orthorhombic Cu$_{3}$Ni$_{13}$ in Amm2, orthorhombic, $\mathrm{Li_{Ni}}$ defect (site 2 of 7), 1 out of 26; GGA-PBEsol; DOS near E$_{F}$ (about ±0.4 eV) 1.395 states/eV per atom; spin polarization P close to the Fermi level -53.49 %; net spin magnetisation per cell 13.17 μB; largest single-site spin moment (m$_{max}$) 0.594 μB
A15 AlMo$_{3}$, $\mathrm{Fe_{Mo}}$ defect, 16.7% Fe-doped; AM05; DOS near E$_{F}$ (about ±0.4 eV) 0.648 states/eV per atom
tetragonal NbBe$_{12}$ in I4/mmm, tetragonal, $\mathrm{V_{Nb}}^{0}$ defect, simulation box of 52 atoms; HSE; DOS near E$_{F}$ (about ±0.4 eV) 0.150 states/eV per atom
monoclinic Al$_{2}$B$_{3}$As$_{3}$Sb$_{2}$ in C2, monoclinic; GGA-PBEsol (remark: doubtful: it relaxed to a cell whose proportions differ from the given one's by over 8%); DOS near E$_{F}$ (about ±0.4 eV) 0.169 states/eV per atom
Y2PTe in R-3m, As substituting for P, 7.69% As; GGA-PBEsol; DOS near E$_{F}$ (about ±0.4 eV) 0.345 states/eV per atom
tetragonal Ga$_{2}$In$_{6}$Sr in P4/mmm, tetragonal, $\mathrm{Zn_{Ga}}$ defect, 1 out of 8; GGA-PBEsol; DOS near E$_{F}$ (about ±0.4 eV) 0.433 states/eV per atom
Ba2InTe4 in P21/m; DFT-LDA; DOS near E$_{F}$ (about ±0.4 eV) 0.094 states/eV per atom
RuNi3Si8 in Fmmm, In substituting for Si, 1 in 16; vdW-DF-cx; DOS near E$_{F}$ (about ±0.4 eV) 0.268 states/eV per atom
orthorhombic AlLa in Cmcm, orthorhombic; HSE; DOS near E$_{F}$ (about ±0.4 eV) 0.487 states/eV per atom
Hf8CN7 in P2/m, neutral N interstitial, 32-atom cell; GGA-PBEsol; DOS near E$_{F}$ (about ±0.4 eV) 0.220 states/eV per atom
trigonal V$_{10}$Si$_{6}$C in P$\bar{3}$1m, trigonal, $\mathrm{Nb_{V}}$ defect (site 3 of 3), 1 out of 20; vdW-DF2; DOS near E$_{F}$ (about ±0.4 eV) 0.718 states/eV per atom
Hf2Pd9Sn in P4/mmm, neutral Hf vacancy, 24-atom cell; HSE; DOS near E$_{F}$ (about ±0.4 eV) 0.347 states/eV per atom
alpha-titanium(III) oxide, $\mathrm{Mg_{Ti}}$ defect, 1 out of 16; r2SCAN+rVV10; DOS near E$_{F}$ (about ±0.4 eV) 0.416 states/eV per atom
orthorhombic Ti$_{2}$CaO$_{4}$ in Cmcm, orthorhombic, $\mathrm{Fe_{Ti}}$ defect, 1 out of 12; HSE (remark: doubtful: the cell isn't fully relaxed); DOS near E$_{F}$ (about ±0.4 eV) 0.008 states/eV per atom; net spin magnetisation per cell 4 μB; largest single-site spin moment (m$_{max}$) 3.496 μB
HfFe2Al in P4/mmm, neutral Fe-on-Hf antisite, 32-atom cell; GGA-PBEsol; DOS near E$_{F}$ (about ±0.4 eV) 0.976 states/eV per atom; spin polarization P close to the Fermi level -25.71 %; largest single-site spin moment (m$_{max}$) 2.054 μB
monoclinic In$_{3}$B$_{2}$P$_{2}$As$_{3}$ in Cm, monoclinic, $\mathrm{Si_{P}}$ defect (3-fold site), 1 out of 6; DFT-LDA; DOS near E$_{F}$ (about ±0.4 eV) 0.123 states/eV per atom